The fluorine–magnesium complex (F_O–Mg_Al) in α-alumina (charge +1, spin 1/2, about C1 symmetry, nucleus: F with 2 Al at 1.88 to 2.06 Å and 1 Mg at 1.93 Å, part of the defect, 4.11 Å from the atom with the most spin) was studied in DFT-HSE06 (remark: HSE06, which gave the structure, may spread the hole too far; in a test radical the isotropic part was over 25% off the all-electron value), where its isotropic ¹⁹F hyperfine coupling a equals -0.40 MHz and its axial ¹⁹F hyperfine coupling b (A∥ = a + 2b) equals 0.88 MHz.
F on C's site next to Mg on Si's site in 4H-SiC (space group P63mc) (4H polytype, charge 0, spin 1/2, on the hexagonal site of C and the quasi-cubic site of Si, about C1 symmetry, nucleus: F with 2 Si at 1.80 to 2.03 Å and 1 Mg at 2.06 Å, part of the defect, 2.62 Å from the atom with the most spin) was studied in PBEsol on HSE06 geometries (remark: this charge is never the stable one; in a test radical the isotropic part was over 25% off the all-electron value), where its isotropic ¹⁹F hyperfine coupling a equals 1327 MHz and its axial ¹⁹F hyperfine coupling b (A∥ = a + 2b) equals 53.6 MHz.
Within DFT-HSE06, the fluorine–titanium complex (F_O–Ti_Hf) in HfZrO₄ (HZO) (space group Pc, no. 7) (polar orthorhombic phase, Hf and Zr in alternate (001) planes, charge -1, spin 1, on the O site with 2 Hf and 1 Zr at a mean 2.11 Å, about C1 symmetry, nucleus: F with 1 Ti at 2.19 Å, 1 Hf at 2.23 Å, 1 Zr at 2.24 Å and 1 O at 2.47 Å, part of the defect, 2.19 Å from the atom with the most spin) (remark: in a test radical the isotropic part was over 25% off the all-electron value) is found to have an isotropic ¹⁹F hyperfine coupling a of -3.45 MHz and an axial ¹⁹F hyperfine coupling b (A∥ = a + 2b) of -3.13 MHz.
The fluorine–lanthanum complex (F_O–La_Zr) in zircon-type ZrSiO₄ (charge -1, spin 1/2, about Cs symmetry, nucleus: F with 1 Si at 1.65 Å, 1 Zr at 2.38 Å and 1 La at 2.54 Å, part of the defect, 2.38 Å from the atom with the most spin) was studied in r2SCAN on HSE06 geometries (remark: this charge is never the stable one; in a test radical the isotropic part was over 25% off the all-electron value), where its isotropic ¹⁹F hyperfine coupling a equals 12.2 MHz and its axial ¹⁹F hyperfine coupling b (A∥ = a + 2b) equals 11.5 MHz.
Within DD-PBE0 on HSE06 geometries, the fluorine–vacancy complex (F_O–V_Mg) in MgO (magnesium oxide) (space group Fm3̄m, no. 225) (charge 0, spin 1/2, about C4v symmetry, nucleus: F with 5 Mg at 2.07 to 2.18 Å, part of the defect, 4.31 Å from the atom with the most spin) (remark: HSE06, which gave the structure, may spread the hole too far) is found to have an isotropic ¹⁹F hyperfine coupling a of 0.09 MHz, an axial ¹⁹F hyperfine coupling b (A∥ = a + 2b) of 0.83 MHz and a net spin on the atom (in its Voronoi cell) of 0.000 electrons.
The fluorine–zirconium complex (F_O–Zr_Y) in cubic yttrium oxide (space group Ia3̄, no. 206) (charge +1, spin 1/2, on the Y site with 6 O at a mean 2.28 Å, about C1 symmetry, nucleus: F with 3 Y at 2.29 to 2.42 Å, part of the defect, 2.81 Å from the atom with the most spin) was studied in PBEsol on HSE06 geometries (remark: in a test radical the isotropic part was over 25% off the all-electron value), where its isotropic ¹⁹F hyperfine coupling a equals 168 MHz and its axial ¹⁹F hyperfine coupling b (A∥ = a + 2b) equals 12.2 MHz.